We ran optB88-vdW//rev-vdW-DF2 on the reaction RhCl(PF3)2* + H* → Rh(PF3)2* + HCl* on Rh(211) precovered with 11.2 H per nm² (1.78 nm² cell) (remark: the same calculation in rev-vdW-DF2 missed its lab check on clean surfaces' barriers; the clean surface was searched harder than the layer; only an estimate, as no saddle converged; a reactant or product has no intact minimum; the clean surface's value is doubtful) and found that its TS energy shift, covered minus clean surface, gas-referenced is 1.06 eV.
We ran rev-vdW-DF2 on the reaction HI* → H* + I* on Ru(0001) precovered with 1.3 hfac per nm² (1.59 nm² cell, hfac: hexafluoroacetylacetonate) (remark: this method missed its lab check on clean surfaces' barriers; the clean surface's value is doubtful; the saddle is mainly another motion than the bond's breaking; the clean surface's cell may differ in width) and found that its TS energy shift, covered minus clean surface, gas-referenced is -0.18 eV.
When the OH* dissociation step to H* + O* on NiSi(111), Ni/Si termination, 13.0 O per nm² precoverage (slab cell with a surface area of 1.16 nm²) is calculated with RPBE//rev-vdW-DF2 (remark: the layer has a lower arrangement that the search missed; the surface itself rearranges; the layer rearranges into a lower form than its reference; may include a further rebuilding of the surface), the TS energy shift, covered minus clean surface, gas-referenced is 0.06 eV.
When the reaction Ir(EtCp)(CO)2* + O* → Ir(cyclo[C(CHCH3)CHCHCHCH])(CO)2* + OH* on Ir(111) precovered with 7.4 O per nm² (slab cell with a surface area of 1.61 nm²) is calculated with r²SCAN+rVV10//rev-vdW-DF2 (remark: the same calculation in rev-vdW-DF2 missed its lab check on clean surfaces' barriers; the clean surface's cell may differ in width), the TS energy shift, covered minus clean surface, gas-referenced is 2.26 eV.
When the elementary step CH$_{3}$CH(CH$_{3}$)OH* → CH$_{3}$CH(CH$_{3}$)O* + H* on (CH$_{3}$)$_{3}$CN-covered Mo(110) with 2.9 preadsorbed (CH$_{3}$)$_{3}$CN per nm² (slab cell with a surface area of 1.75 nm²) is calculated with r²SCAN+rVV10//rev-vdW-DF2 (remark: the same calculation in rev-vdW-DF2 missed its lab check on clean surfaces' barriers; the clean surface's cell may differ in width), the TS energy shift, covered minus clean surface, gas-referenced is 0.48 eV.
When the reaction Co(EtCp)2* → Co(cyclo[C(CHCH3)CHCHCHCH])(EtCp)* + H* on Si-terminated CoSi2(111) precovered with 6.1 Co per nm² (slab cell with a surface area of 1.49 nm²) is calculated with r²SCAN+rVV10//rev-vdW-DF2 (remark: the same calculation in rev-vdW-DF2 missed its lab check on clean surfaces' barriers; may include the slab's own magnetism; it binds differently on the clean surface), the TS energy shift, covered minus clean surface, gas-referenced is -0.84 eV.
When bond scission in Al(CH$_{3}$)Cl* to give AlCl* and CH$_{3}$* on Al-terminated Al$_{3}$Ta(110) with a pre-existing C adlayer of 9.3 atoms per nm² (slab cell with a surface area of 1.4 nm²) is calculated with r²SCAN+rVV10//rev-vdW-DF2 (remark: the same calculation in rev-vdW-DF2 missed its lab check on clean surfaces' barriers; the layer has a lower arrangement that the search missed; the surface itself rearranges; the search may have missed a lower arrangement of the layer; may include a further rebuilding of the surface; the clean surface was searched harder than the layer; only an estimate, as no saddle converged), the TS energy shift, covered minus clean surface, gas-referenced is -1.72 eV.
We ran rev-vdW-DF2 on bond scission in Si$_{3}$H$_{8}$* to give SiH$_{3}$SiH$_{2}$* and SiH$_{3}$* on Si-terminated NbSi$_{2}$(10$\bar{1}$2) with a pre-existing Cl adlayer of 9.1 atoms per nm² (slab cell with a surface area of 1.53 nm²) (remark: this method missed its lab check on clean surfaces' barriers; the layer has a lower arrangement that the search missed; the surface itself rearranges; the layer rearranges into a higher form than its reference, and a lower one may exist; the search may have missed a lower arrangement of the layer; may include a further rebuilding of the surface; getting through the layer probably has a higher barrier; only an estimate, as no saddle converged; it binds differently on the clean surface; the clean surface's value is doubtful) and found that its TS energy shift, covered minus clean surface, gas-referenced is 2.56 eV.
We ran r²SCAN+rVV10//rev-vdW-DF2 on the reaction Ru(tmm)(CO)3* → Ru(tmm)(CO)2* + CO* on Al-terminated RuAl(100) precovered with 5.0 C2H5 per nm² (1.61 nm² cell, tmm: trimethylenemethane) (remark: the same calculation in rev-vdW-DF2 missed its lab check on clean surfaces' barriers; DFT didn't follow the whole path; it binds differently on the clean surface) and found that its TS energy shift, covered minus clean surface, gas-referenced is 2.71 eV.
We ran rev-vdW-DF2 on the reaction Ni(iPr-amd)2* → Ni(iPr-amd)* + iPr-amd* on Al/Ni-terminated NiAl(110) precovered with 4.9 C2H5 per nm² (1.64 nm² cell, iPr-amd: N,N'-diisopropylacetamidinate) (remark: this method missed its lab check on clean surfaces' barriers; the barrier may be too high, as the path starts above the reactants' lowest state; the clean surface was searched harder than the layer; it binds differently on the clean surface) and found that its TS energy shift, covered minus clean surface, gas-referenced is 4.10 eV.
When the dissociation of SiHCl$_{3}$* into SiCl$_{3}$* and H* on the Si-terminated C54 TiSi$_{2}$(111) surface precovered with 5.9 I atoms/nm² (slab cell with a surface area of 1.36 nm²) is calculated with RPBE//rev-vdW-DF2 (remark: the layer has a lower arrangement that the search missed; the barrier may be too high, as the path starts above the reactants' lowest state; the surface itself rearranges; the layer rearranges into a higher form than its reference, and a lower one may exist; the clean surface's value is doubtful), the TS energy shift, covered minus clean surface, gas-referenced is 2.54 eV.
We ran optB88-vdW//rev-vdW-DF2 on the reaction Mo((CH3)3CN)2(N(CH3)2)2* → Mo(CH3C(CH2)(CH3)N)((CH3)3CN)(N(CH3)2)2* + H* on Si-terminated tetragonal MoSi2(112) precovered with 3.6 I per nm² (slab cell with a surface area of 1.65 nm²) (remark: the same calculation in rev-vdW-DF2 missed its lab check on clean surfaces' barriers; the barrier may be too high, as the path starts above the reactants' lowest state; it binds differently on the clean surface) and found that its TS energy shift, covered minus clean surface, gas-referenced is 0.49 eV.
We ran r²SCAN+rVV10//rev-vdW-DF2 on the reaction SiH3Cl* → SiH2Cl* + H* on Si-terminated MnP-type RhSi(011) (axes b < a < c) precovered with 8.8 Cl per nm² (1.58 nm² cell) (remark: the same calculation in rev-vdW-DF2 missed its lab check on clean surfaces' barriers; it binds differently on the clean surface) and found that its TS energy shift, covered minus clean surface, gas-referenced is 0.77 eV.